Computed values

first TS on the Ge–O cleavage pathway for F⁻ attack on the GeO2 model cluster Ge(OH)2F-OGe(OH)3 in aqueous solution, 3 further explicit waters, etchant at 1 mol/L, associative path; at this point: Ge-F forms; ωB97M-V/SMD//B3LYP-D4; Ge-O Wiberg bond order (bond to the leaving group) 0.77; intrinsic atomic orbital charge on the central Ge 1.82 e; intrinsic atomic orbital charge on the leaving O -0.94 e; Ge-F Wiberg bond order (forming bond) 0.10
third transition state in the aqueous cleavage of the Ge-O bond of GeF3-OGe(OH)3 (a cluster model of GeO2) by F⁻, 3 further explicit waters, etchant at 1 mol/L, associative path; at this point: 3 H transfers; ωB97M-V/SMD//B3LYP-D4; Ge-O Wiberg bond order (bond to the leaving group) 0.53; intrinsic atomic orbital charge on the central Ge 1.82 e; intrinsic atomic orbital charge on the leaving O -0.92 e
the second transition state in the aqueous cleavage of the Ge-O bond of Ge(OH)3-OGe(OH)3 (a cluster model of GeO2) by H2O2 (keeping its O-O bond), 3 further explicit waters, etchant at 1 mol/L, associative path; at this point: H transfer; ωB97M-V/SMD//B3LYP-D4; Ge-O Wiberg bond order (bond to the leaving group) 0.45; intrinsic atomic orbital charge on the central Ge 1.72 e; intrinsic atomic orbital charge on the leaving O -0.85 e
third transition state (TS3) on the pathway in which HF2⁻ attacks Ge(OH)3-OGeH3 (a cluster representing GeO2) in water and cleaves its Ge–O bond, 3 further explicit waters, etchant at 1 mol/L, associative path; at this point: Ge-O breaks; ωB97M-V/SMD//B3LYP-D4; Ge-O Wiberg bond order (bond to the leaving group) 0.08; intrinsic atomic orbital charge on the central Ge 1.81 e; intrinsic atomic orbital charge on the leaving O -0.86 e
the first intermediate in the aqueous cleavage of the Ge-O bond of Ge(OH)F2-OGe(OH)3 (a cluster model of GeO2) by HCl, 3 further explicit waters, etchant at 1 mol/L, its parts already together, associative path; at this point: adduct; ωB97M-V/SMD//B3LYP-D4; Ge-O Wiberg bond order (bond to the leaving group) 0.70; intrinsic atomic orbital charge on the central Ge 1.65 e; intrinsic atomic orbital charge on the leaving O -0.92 e; Ge-Cl Wiberg bond order (new bond) 0.83
first transition state (TS1) for OH⁻ attack on Ge(OH)3-OGeH3 (a cluster representing GeO2) leading to Ge–O bond rupture in water, 3 further explicit waters, etchant at 1 mol/L, associative path; at this point: Ge-O forms and H transfer; ωB97M-V/SMD//B3LYP-D4; Ge-O Wiberg bond order (bond to the leaving group) 0.66; intrinsic atomic orbital charge on the central Ge 1.70 e; intrinsic atomic orbital charge on the leaving O -0.98 e; Ge-O Wiberg bond order (forming bond) 0.32
TS2 structure on the Ge–O cleavage pathway of Ge(OH)2F-OGe(OH)3 (a molecular model of GeO2) reacting with HCl in water, 3 further explicit waters, etchant at 1 mol/L, its parts already together, associative path; at this point: H transfer; ωB97M-V/SMD//B3LYP-D4; Ge-O Wiberg bond order (bond to the leaving group) 0.48; intrinsic atomic orbital charge on the central Ge 1.62 e; intrinsic atomic orbital charge on the leaving O -0.86 e
first intermediate in the cleavage of the Ge–O bond of the GeO2 cluster model GeCl3-OGeH3 by OH⁻ in water, 3 further explicit waters, etchant at 1 mol/L, associative path; at this point: adduct; ωB97M-V/SMD//B3LYP-D4; Ge-O Wiberg bond order (bond to the leaving group) 0.76; intrinsic atomic orbital charge on the central Ge 1.33 e; intrinsic atomic orbital charge on the leaving O -0.91 e
the second intermediate in the aqueous cleavage of the Ge-O bond of Ge(OH)2F-OSiH3 (a cluster model of SiGe's oxide) by F⁻, 3 further explicit waters, etchant at 1 mol/L, associative path; at this point: adduct; ωB97M-V/SMD//B3LYP-D4; Ge-O Wiberg bond order (bond to the leaving group) 0.60; intrinsic atomic orbital charge on the central Ge 1.75 e; intrinsic atomic orbital charge on the leaving O -1.01 e
fourth transition state in the aqueous cleavage of the Ge-O bond of Ge(OH)3-OGeH3 (a cluster model of GeO2) by H2O2 (keeping its O-O bond), 3 further explicit waters, etchant at 1 mol/L, associative path; at this point: Ge-O breaks; ωB97M-V/SMD//B3LYP-D4; Ge-O Wiberg bond order (bond to the leaving group) 0.17; intrinsic atomic orbital charge on the central Ge 1.74 e; intrinsic atomic orbital charge on the leaving O -0.81 e
third transition state in the aqueous cleavage of the Ge-O bond of GeCl3-OGeH3 (a cluster model of GeO2) by HF with H3O⁺, 3 further explicit waters, etchant at 1 mol/L, its parts already together, associative path; at this point: Ge-O forms and H transfer; ωB97M-V/SMD//B3LYP-D4; Ge-O Wiberg bond order (bond to the leaving group) 0.53; intrinsic atomic orbital charge on the central Ge 1.30 e; intrinsic atomic orbital charge on the leaving O -0.74 e; Ge-O Wiberg bond order (forming bond) 0.05
second transition state in the aqueous cleavage of the Ge-O bond of Ge(OH)2F-OSiH3 (a cluster model of SiGe's oxide) by HF with H3O⁺, 3 further explicit waters, etchant at 1 mol/L, its parts already together, associative path; at this point: H transfer; ωB97M-V/SMD//B3LYP-D4; Ge-O Wiberg bond order (bond to the leaving group) 0.69; intrinsic atomic orbital charge on the central Ge 1.84 e; intrinsic atomic orbital charge on the leaving O -0.96 e